{"compound": "scandium sodium indium selenide Sc2NaInSe4", "space_group": "P2/m", "method": "HSE06 hybrid DFT", "remark": "doubtful", "effective mass of electrons [m_0]": 0.73}
{"compound": "RbGaHf2O6", "space_group": "P4/mmm", "system": "+4.5% biaxial strain in the (110) plane", "method": "DFT (PBEsol)", "effective mass of electrons [m_0]": 0.44}
{"compound": "strontium scandium oxide SrSc2O4", "space_group": "Ama2", "method": "r2SCAN meta-GGA", "effective mass of electrons [m_0]": 0.56}
{"compound": "Ag2TiSSe2", "space_group": "Cmc21", "method": "r2SCAN meta-GGA", "effective mass of electrons [m_0]": 0.94}
{"compound": "BaSr2MgAs2O", "space_group": "I4mm", "system": "in the unit cell of BaSr2MgSb2O", "method": "TASK", "effective mass of electrons [m_0]": 0.20}
{"compound": "CH3GeNO", "space_group": "Pnma", "system": "pressurized to 4 GPa", "method": "r²SCAN+D3(BJ)", "effective mass of electrons [m_0]": 0.72}
{"compound": "C2H8MgN2O4S2", "space_group": "P2_1/c", "system": "pressurized to 4 GPa", "method": "rVV10", "effective mass of electrons [m_0]": 0.84}
{"compound": "Na2Ba2UO2S4", "space_group": "P-1", "system": "uniaxially strained by +3.6% along [001]", "method": "DFT (PBEsol)", "remark": "doubtful", "effective mass of electrons [m_0]": 6.32}